Computed values

formula, symmetry, system, method, remark, result, measured
monoclinic Bi3SbTe6, P21/m, -, G₀W₀@r²SCAN (with r²SCAN's spin-orbit coupling added), -, calculated G0W0+SOC direct band gap 0.64 eV; calculated G₀W₀+SOC gap difference E_g(direct) − E_g(fundamental) 0.03 eV, -
orthorhombic La2O4Zn, Pnma, -, DFT-HSE06, -, volume per atom 17 Å3/atom, -
bcc Fe, Im-3m, -, DFT-r2SCAN, -, density ρ 7.90 g/cm^3; energy relative to competing phases 0 meV per atom; cohesive energy 4.66 eV/atom; density of states at the Fermi energy 0.73 per eV per atom, "density 7.86 g/cm³ (pure), cohesive energy 4.28 eV per atom"
monoclinic AsDy5S5, C2/m, -, DFT-r2SCAN, -, elongation of the equilibrium morphology 1.01; equilibrium crystal shape (ECS) flatness 1.098; area fraction of the dominant facet family in the Wulff shape 36 %; average surface energy of the equilibrium crystal shape 0.66 J/m2; E_f of a 5 nm nanoparticle -2.144 eV/atom; sphericity of the equilibrium crystal shape 0.81, -
Cr2AlC MAX phase, P63/mmc, "neutral Al vacancy, Al-rich", DFT-r2SCAN, -, E_f 2.7 eV, -
orthorhombic BiCrO3 (121) surface, -, on: anion, r²SCAN+U, -, energy of adsorption E_ad of H bound to an anion -0.78 eV, -
orthorhombic GaPd2Sm (101) surface, Pnma, -, DFT-r2SCAN, "on (101), next to Pd and Sm", H2S dissociated-state energy with the fragments next to each other (r2SCAN meta-GGA) -2.05 eV, -
triclinic MnPb15S48 (101) surface, P1, -, r²SCAN+rVV10, may be polar, E_surf 0.3 J/m2, -
double perovskite Ba2InO6Ta, -, -, DFT-HSE06, -, calculated E_g 5.9 eV, -
tetragonal PPd5Sn, P4/mmm, -, DFT-r2SCAN, -, ΔH_f -0.6 eV/atom, -
Na6Si2Se7, C2/c, -, DFT-r2SCAN, -, shear modulus 11 GPa; elastic modulus 29 GPa, -
RhBe16Sn7Ge8As32, P-4, -, DFT-r2SCAN, the magnetic order is undecided, maximum atomic magnetic moment μ_max 0.33 μB; net magnetization 0.01 T; magnitude of the spin polarisation of the Fermi-level density of states 56 %; energy gain of the FM state over the most stable alternative spin configuration 1 meV per magnetic atom, -
Ir7TcN16, P1, -, DFT-HSE06, -, calculated E_g 0.9 eV, -
orthorhombic LaRh5Si2 (103) surface, Immm, -, the study of adsorption in HSE06 (starting from r²SCAN's structures), -, H adsorption energy (HSE06) -0.873 eV; E_ads of CO (HSE06) -2.23 eV; atomic hydrogen adsorption energy minus CO adsorption energy with the HSE06 hybrid functional 1.36 eV, -
hexagonal Cu3In, P63/mmc, -, DFT-r2SCAN, -, ΔH_f 0.0 eV/atom, -
monoclinic Co2Fe15Sm2, Cm, -, DFT-r2SCAN, -, density ρ 7.95 g/cm^3; energy relative to competing phases 49 meV per atom; density of states at the Fermi energy 0.53 per eV per atom, -